{"formula": "ZnO (zinc oxide)", "case": "aluminum incorporated on the zinc sublattice complexed with a vacant zinc site, charge 0, spin 1/2, about C1 symmetry, nucleus: Zn with 4 O at 1.97 to 1.98 Å, 4.81 Å from the atom with the most spin", "xc": "HSE06", "CQ(⁶⁷Zn) [MHz]": 2.69, "electric field gradient asymmetry parameter": 0.23, "∫(ρ↑ − ρ↓) dV over the atom's Voronoi cell [electrons]": 0.001, "p-orbital spin population in the atom's PAW sphere [electrons]": 0.001, "d-orbital spin population in the atom's PAW sphere [electrons]": 0.001}
{"formula": "InGaZnO4 (IGZO)", "sg": "P2/m", "case": "lithium incorporated on the zinc sublattice complexed with nitrogen incorporated on the oxygen sublattice, Ga and Zn ordered in rows, charge +1, spin 1/2, on the O site with 2 Ga and 2 Zn at a mean 2.03 Å, about C1 symmetry, nucleus: Zn with 4 O at 1.95 to 2.21 Å, 2.34 Å from the atom with the most spin", "xc": "PBEsol on HSE06 geometries", "remark": "this charge is never the stable one", "CQ(⁶⁷Zn) [MHz]": 28.6, "∫(ρ↑ − ρ↓) dV over the atom's Voronoi cell [electrons]": 0.048}